With HSE06, we obtain for a Mo–Mg defect pair (Mo_In–Mg_In) in bixbyite indium oxide (charge +1, spin 1/2, on the In site with 6 O at a mean 2.18 Å and the In site with 6 O at a mean 2.19 Å, about C1 symmetry, nucleus: O with 1 Mo at 1.94 Å and 3 In at 2.29 to 2.32 Å, 1.94 Å from the atom with the most spin) a ¹⁷O hyperfine coupling (Axx + Ayy + Azz)/3 of -3.64 MHz, an anisotropic ¹⁷O hyperfine coupling constant b (A∥ = a + 2b) of -7.37 MHz, an oxygen-17 quadrupole coupling constant (QCC) of 2.77 MHz, an EFG asymmetry parameter η of 0.09, a Voronoi spin population of the atom of 0.047 electrons and a net p-electron spin within the atom's projector augmented-wave sphere of 0.020 electrons.
Calculations on silicon on the aluminum site near the interface of a-Al₂O₃ on a-InGaZnO₄ (0.5 Å deep in the a-Al₂O₃ layer measured from interface 2, bonded to 4 O) with HSE06 (remark: one site in one model; shallow levels aren't counted) yield a thermodynamically stable charge state for all Fermi levels in the gap of amorphous InGaZnO₄ of 1 e.
Calculations on a N–Nb defect pair (Nᵢ–Nb_Hf) in baddeleyite-type hafnium oxide (charge +1, spin 1/2, about C1 symmetry, nucleus: O with 1 N at 1.33 Å, 1 Nb at 2.03 Å and 2 Hf at 2.52 to 2.75 Å, part of the defect, 1.33 Å from the atom with the most spin) with HSE06 (remark: this charge is never the stable one) yield a net p-electron spin within the atom's projector augmented-wave sphere of 0.292 electrons.
Calculations on interstitial Cr (Crᵢ) in wurtzite beryllium oxide (space group P6₃mc) (in the most stable geometry along its diffusion pathway) with r²SCAN (remark: not checked against measurements) yield a relaxation volume of the defect with charge 0 of 21.1 Å^3.
With PBEsol, we obtain for the band of the torsion of CH3 bonded to N (one mode per cell) at the reacting site after the step SiMe3(NMe2) → SiMe3* + NMe2* on Mo(110) covered by half a monolayer of O in 3-fold hollow sites with (2×1) periodicity (slab model with a cell area of 1.1 nm²) (remark: such values missed their lab check in r2SCAN+rVV10; the product may have lower forms) a harmonic frequency ω of 319 cm⁻¹.
With transition-state theory on r²SCAN+rVV10, we obtain for the W monomer on Ru(0001) with a quarter of the first-layer atoms replaced by Ir (remark: not checked against measurements; the added element's arrangement is assumed) a hopping rate per path in the easiest direction at 25 °C of 0.72 s⁻¹, a hopping rate per path in the easiest direction at 100 °C of 240 s⁻¹, a hopping rate per path in the easiest direction at 250 °C of 180000 s⁻¹ and a hopping rate per path in the easiest direction at 400 °C of 7e+06 s⁻¹.
Calculations on the surface dissociation step COH* + * → CO* + H* on Si/Ti-terminated Ti₅Si₃(0001) with rev-vdW-DF2 (remark: not checked against measurements; the program warned about an electronic state) yield a reaction energy at infinite separation of the adsorbed species of -2.07 eV.
With r²SCAN+rVV10, we obtain for the reaction C3H8(g) → CH(CH3)2* + H* (dissociative adsorption; CH(CH3)2 goes to the Al atom and H to the N atom) at two bonded surface atoms (bare Al and bare N) on clean (101̄0)-oriented AlN surface (1.23 nm² simulation cell) a r(C-Al), bond formed, in the product geometry of 1.99 Å and a r(H-N), bond formed, in the product geometry of 1.02 Å.
Calculations on Sr-substituted HfO₂ in the monoclinic P21/c structure (6.25% of cation sites, filled layer by layer in adjacent planes normal to the polar phase's c axis) with charge-balancing vacancies on 3.12% of the O sublattice (variable-cell relaxation to zero stress, Hf₃₀Sr₂O₆₂ supercell) with r²SCAN+rVV10 (remark: not checked against measurements) yield a relative energy (polar Pca2_1 phase = 0) of -33.1 meV per formula unit.
Calculations on the second transition state for breaking the Si-N bond between Si(NH₂)₃ and N(SiH₃)₂ by the HF₂⁻ anion with the NH₄⁺ cation in water, in a cluster model of silicon nitride (3 further explicit waters, etchant at 1 mol/L, its parts already together, associative path; at this point: H transfer) with ωB97M-V/SMD//B3LYP-D4 yield a Wiberg index of the scissile Si–N bond to the leaving group of 0.70, an IAO-derived charge of the silicon center of 1.76 e and an IAO partial charge of the leaving nitrogen atom of -1.33 e.
Calculations on the gas-phase dissociative ionization e⁻ + TeH(NiPr2) → TeH + NiPr2⁺ (rearranged) + 2 e⁻ with B2GP-PLYP-D3(BJ)//ωB97X-D3(BJ) (remark: not checked against measurements) yield a thermodynamic threshold energy at 0 K of 6.22 eV.
With r²SCAN ΔSCF, we obtain for an N atom (bonded to 5 Ti at 2.00 to 2.33 Å; 2.9 Å from the defect's centre; in the electrode's outer plane) at interstitial Cl (2.3 Å into the monoclinic ZrO2(010) from the electrode's outer plane) in a stack of monoclinic ZrO₂(010) sandwiched between TiN(001) electrodes with an excess of 5.5 O atoms/nm² (remark: atoms' shifts narrowly missed their lab check; one small model of the interface) a Fermi-level-referenced N 1s binding energy (calibrated with one measured line) of 396.32 eV and a ΔEB(N 1s) relative to the electrode-interior average without the defect of -0.86 eV.
Calculations on Sr on Zr's site next to interstitial H in monoclinic ZrO2 (space group P21/c) (charge -1, atom: Sr with 7 O at 2.29 to 2.46 Å, part of the defect) with PBEsol ΔSCF on r²SCAN geometries (remark: such values missed their lab check, which had only other elements) yield a Sr 3d BE shift referenced to the strontium-on-zirconium defect with charge -2 of 0.31 eV.
With PBEsol, we obtain for the band of the O-H stretch of OH bonded to Ga (one mode per cell) at the reacting site after the step O-MoO2Cl* + H2O → O-MoO2(OH)* + HCl (earlier: MoO2Cl2 binds at O-H and loses Cl as HCl) on amorphous InGaZnO₄ slab bearing 6.9 OH per square nanometer of surface (slab model with a cell area of 1.2 nm²) (remark: one small patch, and a learned potential made the glass; the product may have lower forms) a mean bond distance of the stretching bonds of 0.972 Å.
Calculations on an ordered monolayer of the phosphonic acid C11H25O4P (R-PO(OH)2 → RPO3H* + ½ H2, R = 11-hydroxyundecyl) on bare Al(111) (4.15 molecules per nm², 2 per cell) with rev-vdW-DF2 (remark: this kind of calculation missed its lab check; such tilts were far too large) yield an average tail tilt angle from the surface normal of 42 degrees.
With r²SCAN, we obtain for O vacancy with added N near the amorphous HfO₂/amorphous SiO₂ interface (d_int = 0.8 Å (in a-SiO₂, from interface #1)) (remark: one site in one model; not checked against measurements) an energy released on binding a free N atom, with the defect in charge state 0 both before and after of 5.23 eV, a N binding energy with EF at midgap of a-HfO₂ (free-atom reference, positive = bound) of 6.41 eV and a binding energy Eb referenced to an isolated N atom, positive for a bound state, for the Fermi level at the conduction band minimum of amorphous HfO₂ of 8.63 eV.